Relaxed structures from a DFT study of the etch step HCl(g) → Cl (on 1 In) + H (on 1 As) (HCl splitting its H-Cl bond, starting over In and As) on bare In0.5Ga0.5As(110)

They can include metastable forms, forms that only their symmetry keeps from distorting, and reference structures, such as a clean host or a free molecule. Many lattices were held, and may come from another functional. Learned potentials proposed many of the starting structures, and made any amorphous part.

A slab (30 As, 1 Cl, 15 Ga, 1 H and 15 In atoms), relaxed in r2SCAN+rVV10 with the first 24 atoms held:
62
Lattice="10.1604 0 0 -0.0606 14.3474 0 0 0 25" pbc="T T F"
As 9.29 2.441 6
As 2.495 7.223 6.001
As 5.863 12.005 6.002
As 2.868 0.101 6.187
As 6.235 4.884 6.186
As 9.6 9.665 6.185
In 0.324 0.246 6.726
In 3.692 5.027 6.726
In 7.057 9.808 6.729
Ga 7.025 2.679 6.833
Ga 0.23 7.46 6.834
Ga 3.598 12.243 6.835
As 5.894 1.146 8.337
In 0.028 3.471 8.277
As 9.26 5.927 8.338
In 3.393 8.253 8.278
As 2.467 10.711 8.339
In 6.761 13.036 8.279
Ga 3.418 1.101 8.382
Ga 6.785 5.884 8.382
Ga -0.008 10.668 8.379
As 2.648 3.445 8.492
As 6.013 8.226 8.495
As 9.381 13.01 8.493
As 5.927 4.769 10.444
As 9.282 9.529 10.415
As 2.496 14.342 10.439
In 6.85 2.309 10.488
As 9.475 2.288 10.545
Ga 3.438 4.682 10.496
As 2.674 7.05 10.536
In 0.049 7.071 10.498
Ga 6.798 9.477 10.486
As 6.042 11.84 10.539
In 3.415 11.883 10.486
Ga 0.011 14.269 10.486
As 2.528 3.518 12.493
As 5.894 8.298 12.477
As 9.27 13.107 12.466
As 6.072 1.026 12.635
Ga 0.061 3.428 12.642
Ga 3.427 8.245 12.585
As 2.634 10.589 12.633
In 0.007 10.655 12.627
Ga 6.808 13.032 12.593
In 3.443 1.061 12.705
In 6.805 5.839 12.713
As 9.437 5.796 12.663
Ga 0.371 7.377 14.147
Ga 3.685 12.183 14.136
Ga 7.134 2.58 14.175
In 6.98 9.857 14.229
In 3.671 5.03 14.261
In 0.264 0.137 14.379
As 9.472 2.547 14.828
As 2.7 7.397 14.801
As 6.025 12.194 14.79
As 9.465 9.444 14.896
As 6.143 4.647 14.992
As 2.731 14.233 14.971
H 9.723 11.4 15.862
Cl 9.549 12.62 16.439

A slab (30 As, 1 Cl, 15 Ga, 1 H and 15 In atoms), relaxed in r2SCAN+rVV10 with the first 24 atoms held:
62
Lattice="10.1604 0 0 -0.0606 14.3474 0 0 0 25" pbc="T T F"
As 9.29 2.441 6
As 2.495 7.223 6.001
As 5.863 12.005 6.002
As 2.868 0.101 6.187
As 6.235 4.884 6.186
As 9.6 9.665 6.185
In 0.324 0.246 6.726
In 3.692 5.027 6.726
In 7.057 9.808 6.729
Ga 7.025 2.679 6.833
Ga 0.23 7.46 6.834
Ga 3.598 12.243 6.835
As 5.894 1.146 8.337
In 0.028 3.471 8.277
As 9.26 5.927 8.338
In 3.393 8.253 8.278
As 2.467 10.711 8.339
In 6.761 13.036 8.279
Ga 3.418 1.101 8.382
Ga 6.785 5.884 8.382
Ga -0.008 10.668 8.379
As 2.648 3.445 8.492
As 6.013 8.226 8.495
As 9.381 13.01 8.493
As 5.93 4.762 10.444
As 9.305 9.556 10.447
As 2.488 14.313 10.406
In 6.845 2.298 10.502
As 9.469 2.268 10.532
Ga 3.446 4.684 10.486
As 2.68 7.042 10.525
In 0.051 7.088 10.492
Ga 6.822 9.471 10.494
As 6.054 11.837 10.543
In 3.435 11.866 10.475
Ga 0.001 14.257 10.497
As 2.52 3.537 12.486
As 5.915 8.323 12.499
As 9.296 13.126 12.505
In 3.469 1.109 12.581
Ga 0.053 3.415 12.608
As 9.44 5.775 12.624
Ga 3.445 8.21 12.581
As 2.621 10.538 12.585
Ga 6.835 13.009 12.6
As 6.087 1.017 12.673
In 6.815 5.86 12.695
In -0.014 10.651 12.725
Ga 0.323 7.373 14.121
Ga 3.818 11.965 14.1
Ga 7.132 2.641 14.176
In 3.668 5.054 14.247
In 7.074 9.812 14.294
As 2.475 13.963 14.566
In 10.016 0.116 14.661
As 9.47 2.657 14.819
As 2.669 7.392 14.78
As 6.084 12.169 14.837
As 6.131 4.689 14.985
As 9.542 9.424 15.002
H 3.294 0.25 15.711
Cl 9.194 13.12 16.481

A slab (30 As, 1 Cl, 15 Ga, 1 H and 15 In atoms), relaxed in r2SCAN+rVV10 with the first 24 atoms held:
62
Lattice="10.1604 0 0 -0.0606 14.3474 0 0 0 25" pbc="T T F"
As 9.29 2.441 6
As 2.495 7.223 6.001
As 5.863 12.005 6.002
As 2.868 0.101 6.187
As 6.235 4.884 6.186
As 9.6 9.665 6.185
In 0.324 0.246 6.726
In 3.692 5.027 6.726
In 7.057 9.808 6.729
Ga 7.025 2.679 6.833
Ga 0.23 7.46 6.834
Ga 3.598 12.243 6.835
As 5.894 1.146 8.337
In 0.028 3.471 8.277
As 9.26 5.927 8.338
In 3.393 8.253 8.278
As 2.467 10.711 8.339
In 6.761 13.036 8.279
Ga 3.418 1.101 8.382
Ga 6.785 5.884 8.382
Ga -0.008 10.668 8.379
As 2.648 3.445 8.492
As 6.013 8.226 8.495
As 9.381 13.01 8.493
As 5.929 4.756 10.435
As 9.298 9.539 10.434
As 2.496 14.342 10.44
In 6.842 2.291 10.504
As 9.467 2.271 10.532
Ga 3.444 4.669 10.5
In 0.061 7.078 10.493
As 2.692 7.051 10.544
Ga 6.824 9.473 10.481
As 6.033 11.828 10.521
In 3.405 11.889 10.484
Ga 0.014 14.26 10.489
As 2.527 3.494 12.487
As 5.915 8.289 12.473
Ga 6.895 13.103 12.459
As 9.331 13.152 12.503
Ga 0.058 3.401 12.622
As 9.447 5.773 12.628
Ga 3.44 8.225 12.617
As 2.598 10.566 12.61
In 3.402 1.024 12.735
As 6.05 1.033 12.674
In 6.818 5.816 12.693
In -0.032 10.663 12.681
Ga 0.356 7.343 14.13
Ga 7.169 2.602 14.184
In 3.678 5.007 14.244
Ga 3.428 12.202 14.171
In 7.176 9.608 14.3
As 5.874 11.905 14.411
In 0.086 0.084 14.646
As 9.496 2.605 14.812
As 2.695 7.358 14.799
As 6.144 4.656 14.983
As 9.625 9.432 15.018
As 2.657 14.262 15.037
H 6.342 12.728 15.582
Cl 9.03 13.086 16.298
